First-principles data

Within GGA-PBEsol, the niobium vanadium oxide NbVO₅ [#8] (at 12 gigapascals) is found to have a maximum distance from O to its first-shell neighbors of 2.151 angstrom and a dilatation ΔV/V of -6.947 %.

Within GGA-PBEsol, Sn₂GeSiO₈ [#65] (biaxially strained by -1% in the (010) plane) is found to have a maximum distance from O to its first-shell neighbors of 2.082 angstrom and a strain along the (010) plane normal of 0.250 %.

NaH4N3C3O4 [P-1] (-2% uniaxial strain along [001]) was studied in PBE+D3(BJ), where its maximum distance from O to its first-shell neighbors equals 1.258 angstrom and its mean transverse strain ε_trans equals 0.847 %.

ditantalum pentoxide [#25] (biaxially strained by -1% in the (001) plane) was studied in r²SCAN, where its maximum distance from O to its first-shell neighbors equals 2.164 angstrom and its strain along the (001) plane normal equals 0.671 %.

An atomically thin sheet of ordered W₀.₅Mo₀.₅O₃ (in-plane strain: +3%, biaxial) was studied in GGA-PBE (remark: doubtful), where its maximum distance from O to its first-shell neighbors equals 2.204 angstrom.

silicon(IV) oxide [#70] was studied in GGA-PBEsol, where its maximum distance from O to its first-shell neighbors equals 1.627 angstrom.

BaCaTi2O6 [Imm2] (-2% biaxial strain in the (001) plane) was studied in GGA-PBEsol, where its maximum distance from O to its first-shell neighbors equals 1.933 angstrom and its strain along the (001) plane normal equals 1.576 %.

α-anhydrous magnesium sulfate (uniaxial strain ε = +0.8% along [010]) was studied in GGA-PBEsol, where its maximum distance from O to its first-shell neighbors equals 1.507 angstrom and its mean transverse strain ε_trans equals -0.145 %.

alpha-Bi2SeO5 [Aem2] (-3% biaxial strain in the (100) plane) was studied in r2SCAN+D3(BJ), where its maximum distance from O to its first-shell neighbors equals 2.428 angstrom and its strain along the (100) plane normal equals 2.751 %.

Within GGA-PBEsol, Li3Cu4NbO8 [C2/m] (-1.2% uniaxial strain along [001]) is found to have a maximum distance from O to its first-shell neighbors of 2.165 angstrom and a mean transverse strain ε_trans of 0.406 %.

the hafnium vanadium oxide HfV₂O₆ [#21] (biaxially strained by -3% in the (100) plane) was studied in GGA-PBE, where its maximum distance from O to its first-shell neighbors equals 1.940 angstrom and its strain along the (100) plane normal equals 4.038 %.

Within r²SCAN, the calcium tin lead oxide Ca₄SnPbO₈ [#10] (biaxially strained by -1% in the (100) plane) is found to have a maximum distance from O to its first-shell neighbors of 2.515 angstrom and a strain along the (100) plane normal of 0.583 %.

ZrSi₂O₆ [#21] (biaxially strained by +2.4% in the (001) plane) was studied in GGA-PBEsol, where its maximum distance from O to its first-shell neighbors equals 1.629 angstrom and its strain along the (001) plane normal equals -3.179 %.

Within GGA-PBE, the palladium cobalt nickel oxide PdCo₂NiO₄ [#10] (biaxially strained by -0.75% in the (100) plane) is found to have a maximum distance from O to its first-shell neighbors of 1.964 angstrom and a strain along the (100) plane normal of 0.713 %.

Within rev-vdW-DF2, Sn₂OF₂ [#12] (biaxially strained by -1% in the (001) plane) is found to have a maximum distance from O to its first-shell neighbors of 2.125 angstrom and a strain along the (001) plane normal of 0.802 %.

Within r²SCAN, LiMnO2 [Pmmn] (+1% biaxial strain in the (010) plane) is found to have a maximum distance from O to its first-shell neighbors of 2.266 angstrom and a strain along the (010) plane normal of -0.992 %.

Mo2O3S3 [C2/m] (at 2.5 GPa) was studied in GGA-PBEsol, where its maximum distance from O to its first-shell neighbors equals 1.877 angstrom and its dilatation ΔV/V equals -1.733 %.

Within GGA-PBE, the tantalum niobium oxide TaNbO₅ [#25] (biaxially strained by +1% in the (001) plane) is found to have a maximum distance from O to its first-shell neighbors of 2.109 angstrom and a strain along the (001) plane normal of -0.674 %.

Bi₄AsO₄I [#12] (uniaxial strain ε = +0.75% along [100]) was studied in GGA-PBEsol, where its maximum distance from O to its first-shell neighbors equals 2.397 angstrom and its mean transverse strain ε_trans equals -0.167 %.

the indium scandium oxide InSc₃O₆ [#6] (at 8 gigapascals) was studied in r²SCAN, where its maximum distance from O to its first-shell neighbors equals 2.266 angstrom and its dilatation ΔV/V equals -4.290 %.

the barium titanium oxide Ba₃Ti₃O₈ [#12] (uniaxial strain ε = -1% along [100]) was studied in GGA-PBE, where its maximum distance from O to its first-shell neighbors equals 2.043 angstrom and its mean transverse strain ε_trans equals 0.218 %.

Within GGA-PBE, HfZr3O8 [Amm2] (at 15 GPa) is found to have a maximum distance from O to its first-shell neighbors of 2.077 angstrom and a dilatation ΔV/V of -7.175 %.

Within LDA, SnSiGeO₆ [#3] (at 4 gigapascals) is found to have a maximum distance from O to its first-shell neighbors of 1.917 angstrom and a dilatation ΔV/V of -5.603 %.

the calcium strontium titanium oxide CaSrTi₂O₆ [#25] (biaxially strained by -1% in the (001) plane) was studied in GGA-PBE, where its maximum distance from O to its first-shell neighbors equals 1.956 angstrom and its strain along the (001) plane normal equals 2.744 %.